Ba2MgIn3 (Cm), +1.5% (001) biaxial strain
functional: PBEsol+D3(BJ)
N(E) within ~0.2 eV of EF: 0.568 states/eV per atom

CaPdAuGa (R3m)
functional: N12-SX
N(E) within ~0.2 eV of EF: 0.362 states/eV per atom
average electron speed at the Fermi level: 9.452 10⁵ m/s

V2Ir3Mg (P4/mmm)
functional: TM
N(E) within ~0.2 eV of EF: 0.930 states/eV per atom

PtCdAgZn (P4mm), lattice parameters set to PtAuAgZn values
functional: HSE03+SOC
N(E) within ~0.2 eV of EF: 0.254 states/eV per atom

ZrMoZn6 (P4/mmm)
functional: HISS
N(E) within ~0.2 eV of EF: 0.438 states/eV per atom

CaAuAl (P-62m), lattice parameters set to CaCuAl values
functional: HSE06 hybrid DFT
N(E) within ~0.2 eV of EF: 0.450 states/eV per atom

Zr2NbAu (P4/mmm)
functional: r2SCAN meta-GGA
N(E) within ~0.2 eV of EF: 0.973 states/eV per atom
average electron speed at the Fermi level: 3.927 10⁵ m/s
free-carrier plasma energy averaged over all directions: 5.159 eV
unscreened plasma energy in the basal plane: 5.375 eV
Drude plasma energy ħω_p along the c axis: 4.695 eV
orientationally averaged ρλ figure of merit: 8.816 10⁻¹⁶ Ω m²

TiAuAl2 (P4/mmm)
functional: vdW-DF-cx
N(E) within ~0.2 eV of EF: 0.476 states/eV per atom
average electron speed at the Fermi level: 4.870 10⁵ m/s

PtRhB2 (I-4m2), at 3 GPa
functional: DFT (PBEsol)
N(E) within ~0.2 eV of EF: 0.480 states/eV per atom
average electron speed at the Fermi level: 4.772 10⁵ m/s

CuY2ScN (P4/mmm)
functional: optB88-vdW
N(E) within ~0.2 eV of EF: 0.682 states/eV per atom

SrLaAu2P2 (P-3m1), under uniaxial strain of -3.6% in the [11-20] direction, other dimensions fixed
functional: HSE06 hybrid DFT
N(E) within ~0.2 eV of EF: 0.296 states/eV per atom
strain energy: 16.64 meV/atom
uniaxial stress (tension positive): -6.753 GPa

Zr6RhNi (Pm-3), on the lattice of Nb6RhNi
functional: DFT-LDA
N(E) within ~0.2 eV of EF: 0.980 states/eV per atom